Simulation summary

1. platinum dialuminide [Fm-3m], fluorite structure, [111] tension superimposed on a constant hydrostatic tension of 2 GPa, other stress components relaxed, stress and strain relative to the hydrostatic state: r2SCAN meta-GGA (remark: past the first instability in r2SCAN) true tensile stress σ at ε = 32.5% 16.6 GPa, true tensile stress σ at ε = 35% 16.1 GPa
2. W [Im-3m], ordered alloy with S on 1 of 16 W sites, neutral W15S cell of symmetry P4mm, in tension along [100], other stresses relaxed: DFT (PBEsol) (remark: the cell distorts with no load, and only one orientation of that was followed) true tensile stress σ at ε = 11.2% 22.8 GPa, true tensile stress σ at ε = 12.5% 22.7 GPa, true tensile stress σ at ε = 15% 22.5 GPa, true tensile stress σ at ε = 17.5% 21.9 GPa
3. TiO2 [P42/mnm], rutile-type structure, in tension along [100], other stresses relaxed: RPBE (remark: past the first instability in r2SCAN) true tensile stress σ at ε = 17.5% 21.8 GPa, true tensile stress σ at ε = 20% 23.2 GPa, true tensile stress σ at ε = 22.5% 24.0 GPa, true tensile stress σ at ε = 25% 24.4 GPa, true tensile stress σ at ε = 27.5% 24.1 GPa, true tensile stress σ at ε = 30% 23.8 GPa
4. ceria [Fm-3m], fluorite structure, uniaxial tension along [100], all other stress components relaxed: r2SCAN meta-GGA (remark: run without spin, though a magnetic state lies lower at the highest stress; past the first instability in r2SCAN) true tensile stress σ at ε = 7.5% 22.0 GPa, true tensile stress σ at ε = 10% 28.6 GPa, true tensile stress σ at ε = 12.5% 35.0 GPa, true tensile stress σ at ε = 15% 41.0 GPa, true tensile stress σ at ε = 17.5% 46.6 GPa, true tensile stress σ at ε = 20% 51.7 GPa
5. Ru [P63/mmc], ordered alloy with Pt on 1 of 16 Ru sites, neutral Ru15Pt cell of symmetry P-6m2, in tension along [0001], other stresses relaxed: RPBE true tensile stress σ at ε = 1% 5.06 GPa, true tensile stress σ at ε = 2.5% 12.1 GPa, true tensile stress σ at ε = 5% 22.4 GPa, true tensile stress σ at ε = 7.5% 30.5 GPa, true tensile stress σ at ε = 8.8% 33.2 GPa, true tensile stress σ at ε = 10% 34.2 GPa
6. scandium trialuminide [Pm-3m], L12 structure, tension along [100] at a constant pressure of 8 GPa, other stresses relaxed, stress and strain taken relative to the hydrostatic state: r2SCAN meta-GGA (remark: past the first instability in r2SCAN) true tensile stress σ at ε = 32.5% 26.7 GPa, true tensile stress σ at ε = 35% 26.5 GPa, true tensile stress σ at ε = 37.5% 26.4 GPa, true tensile stress σ at ε = 40% 26.4 GPa, true tensile stress σ at ε = 42.5% 26.4 GPa, true tensile stress σ at ε = 45% 26.4 GPa
7. titanium nitride [Fm-3m], ordered alloy with chromium at a site fraction x = 1/8 on the titanium sublattice, neutral Ti7CrN8 cell of symmetry Fm-3m, in tension along [100], other stresses relaxed: r2SCAN meta-GGA (remark: the structure may change to another form before the highest stress; the magnetic moment jumps along the path) true tensile stress σ at ε = 22.5% 28.3 GPa, true tensile stress σ at ε = 25% 27.4 GPa
8. gallium oxide [C2/m], isostructural with β-Ga2O3, b < c < a setting, β = 104°, uniaxial deformation normal to (010) without Poisson relaxation: r2SCAN meta-GGA true tensile stress σ at ε = 1.2% 4.12 GPa, true tensile stress σ at ε = 3% 9.76 GPa, true tensile stress σ at ε = 6% 17.8 GPa